With DFT-r2SCAN, we obtain for Zr solute at the Σ5(210)[001] STGB in bcc Mo (substitutional at the most open Mo site, one solute per 0.89 nm²) (remark: this method missed its lab check) a segregation energy from a substitutional site in bulk Mo (negative if bound) of -0.75 eV.